Simulation summary

Formula & Space group & Theory & Energy of formation [eV/atom] \\
\hline
Na$_{4}$Ti$_{5}$O$_{12}$ & C2/m & DFT-r2SCAN & -2.97 \\